Simulation summary

| Crystal | Case | Theory | Remark | Slope of the potential step versus applied field (out-of-plane electronic polarizability per unit area divided by ε_0) [Å] |
|---|---|---|---|---|
| CuInP2S6-type monolayer of CuGaP2Se6 in its polar form | dipole pointing up, out-of-plane field D/ε0, positive pointing up, clamped ions | HSE06 on r2SCAN+rVV10 geometries | not checked against measurements | 5.40 |